Computed values

compound & case & functional & remark & result \\
\hline
MoO$_{2}$I$_{2}$ on B-precovered Mo(321) (16.2 B/nm²) & 1.11 nm² cell & RPBE//rev-vdW-DF2 & the same calculation in rev-vdW-DF2 missed its lab check on clean surfaces; it may split as it lands; the search may have missed a lower arrangement of the layer & adsorption energy E$_{ads}$ (negative = bound) -1.51 eV \\
isolated h-BN monolayer & one impact of a neutral 25 eV F atom, incident along the normal, on a line that passes 0.71 Å from B at the top and 0.73 Å from N at the top, slab at 0 K, depths below the host's highest atom, negative above it & r2SCAN molecular dynamics & one trajectory, not a mean & net potential-energy increase ΔE$_{p}$ after 0.6 fs -0.47 eV; net potential-energy increase ΔE$_{p}$ after 4.5 fs -0.75 eV; net potential-energy increase ΔE$_{p}$ after 8.4 fs -0.65 eV; net potential-energy increase ΔE$_{p}$ after 12.4 fs 5.15 eV; net potential-energy increase ΔE$_{p}$ after 15.1 fs 11.99 eV; net potential-energy increase ΔE$_{p}$ after 20.8 fs 8.19 eV \\
MgO & N-for-O substitution adjacent to a Ti-for-Mg substitution, charge 0, spin 1/2, about C4v symmetry & r2SCAN on HSE06 geometries & - & summed spin population Σρ(Mg) 0.01 electrons; summed spin population Σρ(N) -0.04 electrons; summed spin population Σρ(O) 0.12 electrons; summed spin population Σρ(Ti) 0.90 electrons \\
α-cristobalite SiO$_{2}$(101) at a hydroxyl coverage of 4.9 nm⁻² (one OH per silanol Si) & reaction Ga-O-H* + Sn(NMe2)4 → Ga-O-Sn(NMe2)3* + HNMe2 (next cycle's ligand exchange; following O-H* + GaMe3 → O-GaMe2* + CH4 and then O-GaMe2* + H2O → O-GaMe(OH)* + CH4 and then O-GaMe(OH)* + H2O → O-Ga(OH)2* + CH4; the grafted Ga is bonded to one O and one OH of the surface), 1.63 nm² cell & HSE06-D3(BJ)//r2SCAN+rVV10 with a ωB97M-V cluster correction & not checked against measurements; includes a rearrangement of the surface; the starting surface has a lower form & reactant adsorption energy (negative if bound) -2.02 eV \\